First-principles data

compound & symmetry & case & theory & remark & result \\
\hline
Al$_3$Sc & No. 221 & Au solute, rich limits set by the pure elements or spontaneous vacancies, ignoring other compounds & PBEsol on r2SCAN geometries & the same calculation in r2SCAN missed its lab check & equilibrium activation energy for diffusion by the Al vacancy mechanism, relative to its most stable site (Al-rich limit) 2.82 eV; Q (V_Al mechanism, equilibrium, Sc-rich, from the most stable site) 2.19 eV \\
TiAl$_3$ & No. 139 & Ta solute, rich limits set by the pure elements or spontaneous vacancies, ignoring other compounds & DFT (r2SCAN) & this method missed its lab check; this route is in doubt & Q (V_Al mechanism, equilibrium, Ti-rich, from the most stable site) 3.17 eV; equilibrium activation energy for diffusion by the Al vacancy mechanism, relative to its most stable site (Al-rich limit) 5.95 eV \\
CuAl2 & I4/mcm & dissolved Na, rich limits set by the pure elements or spontaneous vacancies, ignoring other compounds & optB86b-vdW on r2SCAN geometries & the same calculation in r2SCAN missed its lab check; this route is in doubt & Q (V_Al mechanism, equilibrium, Cu-rich, from the most stable site) 1.54 eV; equilibrium activation energy for diffusion by the Al vacancy mechanism, relative to its most stable site (Al-rich limit) 1.78 eV \\